At the LDA level, Cs₂Pb₂Cl₃I₂Br (Pmmm, No. 47) shows a formation energy of -1.49 eV/atom.
At the WC level, a film with its surfaces parallel to the (110) planes of indium phosphide (slab thickness of about 13 Å) shows an ionization potential of 5.25 eV.